1. TlBa2NbO6 (R-3), carriers: electrons: hybrid DFT (HSE06) smallest HSE06 direct gap between the first and second conduction bands near the band edge (up to 5 eV) 1.40 eV
2. cubic PtGeTe (P213), carriers: electrons: hybrid DFT (HSE06) smallest HSE06 direct gap between the first and second conduction bands near the band edge (up to 5 eV) 0.00 eV, HSE06 limited electron DOS mass 1.37 m₀